DFT results

[PBE] rock-salt CsF [Fm-3m], (110) surface, 8.4 Å film: theoretical E_g (direct) = 4.596 eV
[PBE] In6Al [C2/m], (110) surface, 9.6 Å film (remark: doubtful): near-Fermi-level density of states (DOS, window half-width ≈ 0.2 eV) = 0.397 states/eV per atom
[r2SCAN] orthorhombic BC2N [P222_1, no. 17], point defect P_N, -0.8% (010) epitaxial strain, dopant fraction 1/8: theoretical largest energy gap near the Fermi level = 1.701 eV, theoretical energy of the lowest unoccupied state relative to the highest occupied state = 1.701 eV; vs experiment: undoped BC2N (phase not stated): band gap 2.0 eV
[LAK] orthorhombic PdPtSn8 [C222, no. 21] (remark: doubtful: it includes the strain energy of another functional's geometry): alloy formation enthalpy from the Ccce parent compounds PtSn4 and PdSn4 = 3.382 meV per atom
[optB88-vdW] Ti3MoAl8 [Amm2], neutral C interstitial, 36-atom cell, from the pure elements (remark: doubtful: it includes the strain energy of another functional's geometry): defect formation energy = 0.19 eV
[MEAM (force field)] silver (Ag), (111) slab, thickness t = 21.5 Å: E_surf = 0.83 J m-2; vs experiment: Ag (Fm-3m): mean surface energy 1.12 J/m² (at the melting point)
[LDA (VWN)] MoSTe, 2D form: theoretical energy gap = 0.99 eV
[r2SCAN] trigonal CdHg2SeTe2 [P3m1, no. 156], neutral point defect Te_Se, 24-atom supercell: average outward displacement of the defect's nearest neighbors = 0.120 Å, maximum host-atom displacement Δr_max = 0.137 Å
[vdW-DF-C09] (100)-oriented orthorhombic AlAs3Ga2 surface [Imm2, no. 44], thickness t = 10.2 Å: theoretical energy gap = 0.88 eV
[r2SCAN] cubic ruthenium (Ru) [Fm-3m, no. 225], point defect Pt_Ru, substitution level 1/27: near-Fermi-level density of states (DOS, window half-width ≈ 0.4 eV) = 0.985 states/eV per atom
[PBE+D3(BJ)] (100)-oriented tetragonal Mg3SSe2 surface [I-4m2, no. 119], thickness t = 4.1 Å: CBM depth below vacuum = 2.90 eV
[HSE06@PBE] ordered Ga0.5Al0.5P0.5Sb0.5, slab cut parallel to the (11-20) plane, thickness ≈ 8 Å, indices referred to the ordered cell, Bi substituted for the outermost Sb: valence band maximum below the vacuum level = 5.07 eV
[PBE] tetragonal Al4IrRh [I4/mmm, no. 139]: near-Fermi-level density of states (DOS, window half-width ≈ 0.4 eV) = 0.363 states/eV per atom
[PBEsol] triclinic AgBeGaS3 [P-1, no. 2]: enthalpy of formation = -0.59 eV/atom
[LDA] rutile SnO2 [P42/mnm], In substituting for Sn, under +3% of biaxial strain in the (001) plane, 1 in 8 (remark: doubtful): unit-cell parameter c = 3.131 Å
[HSE06] (001)-oriented rock-salt calcium telluride surface [Fm-3m, no. 225], thickness t = 9.4 Å: theoretical E_g (direct) = 2.606 eV
[HSEsol] monoclinic sodium tetrachlorobismuthate (NaBiCl4) [C2/m, no. 12]: theoretical E_g (direct) = 3.648 eV
[PBE] Co4Al3Fe [Im-3m]: mass per unit volume = 6.694 g/cm3, average distance from each atom to its closest neighbor = 2.467 Å, length of lattice vector a = 5.696 Å, mean interatomic distance between iron and its 8 nearest neighbouring atoms = 2.467 Å, mean interatomic distance between aluminum and its 8 nearest neighbouring atoms = 2.467 Å
[PBE+D3(BJ)] CeLaTe6 [Amm2], sheet, 1 layer (remark: doubtful): near-Fermi-level density of states (DOS, window half-width ≈ 0.2 eV) = 0.707 states/eV per atom, spin polarization around the Fermi energy = 56.36 %
[HSE06@PBE] monoclinic SSeSn [P2_1/m, no. 11], 2D form, 2L: theoretical E_g (direct) = 1.754 eV
[PBEsol] triclinic Al4W [P1, no. 1], neutral point defect V_Al (site 1 of 7), 30-atom supercell (remark: doubtful: it relaxed to a cell whose proportions differ from the given one's by over 8%): near-Fermi-level density of states (DOS, window half-width ≈ 0.4 eV) = 0.419 states/eV per atom
[HSE06@PBE] wurtzite GaAs [P63mc], (10-10) surface, 6.9 Å film: valence band maximum below the vacuum level = 5.29 eV; vs experiment: GaAs (F-43m): ionisation energy 5.5 eV (photoemission threshold)
[PBE] rhombohedral C2TiV [R-3m, no. 166], neutral point defect C_i, 28-atom supercell: near-Fermi-level density of states (DOS, window half-width ≈ 0.4 eV) = 0.364 states/eV per atom
[AM05] monoclinic lutetium niobate (LuNbO4) [P2/c, no. 13], (001) slab, thickness t = 10.5 Å: CBM depth below vacuum = 4.01 eV
[PBE] (110)-oriented tetragonal AuCoMoTi surface [P4mm, no. 99], thickness t = 4.5 Å: average distance from each atom to its closest neighbor = 2.478 Å, separation of the film's two opposite outermost atomic planes = 2.381 Å, minimum nearest-neighbour distance = 2.291 Å
[PBEsol] (10-10)-oriented 2H-silicon carbide surface [P6_3mc, no. 186], hydrogen-terminated film, 8.0 Å thick: CBM depth below vacuum = 2.15 eV
[r2SCAN] (110)-oriented orthorhombic Ge4NbTi surface [F222, no. 22], thickness t = 4.3 Å: E_surf = 1.12 J m-2
[PBE] trigonal F9FeGa2 [P-3m1, no. 164]: highest spin moment of any atom = 4.181 μ_B
[PBEsol] Co2AlSi2 [P-3m1], (0001) surface, 13.9 Å film (remark: doubtful: it includes the strain energy of another functional's geometry): E_surf = 1.88 J m-2
[r2SCAN+D3(BJ)] monoclinic SSe2Th [Pm, no. 6] (remark: doubtful): CBM effective mass = 0.44 m_0
[rev-vdW-DF2] GeCrTe3 [R-3], sheet, 1 layer: valence band maximum below the vacuum level = 5.09 eV
[PBEsol] triclinic Al2As5BIn2 [P1, no. 1]: length of lattice vector a = 3.966 Å, b-axis lattice constant = 5.695 Å, unit-cell parameter c = 10.61 Å